Simulation summary

Y2Pt4GaPb in P-3m1 / DFT (PBEsol) / theoretical band gap 0.00 eV
rubidium orthoborate (Rb3BO3) in P21/c / HSE06 hybrid DFT / theoretical band gap 4.19 eV
CsCu2TaS4 in C2/m / HSE06 hybrid DFT / theoretical band gap 0.00 eV
Na2Pb(OH)6 in R-3 / HSE06 hybrid DFT / theoretical band gap 4.01 eV